formula & symmetry & system & functional & result \\
\hline
ZrPdAs & P63/mmc & Y substituting for Zr (site 1 of 2), 1 in 16 & DFT (r2SCAN) & lattice constant a 4.176 Å; lattice constant c 14.37 Å; mean distance from the doped site to its 14 nearest neighbours 3.175 Å; change in volume per atom 0.822 % \\
orthorhombic PtCuPS2 & No. 36 & Co dopant on a Pt site (Co_Pt), 1 in 6 & DFT (r2SCAN) & lattice constant a 3.636 Å; lattice constant b 15.71 Å; lattice constant c 5.703 Å; mean distance from the doped site to its 6 nearest neighbours 2.295 Å; change in volume per atom -1.822 % \\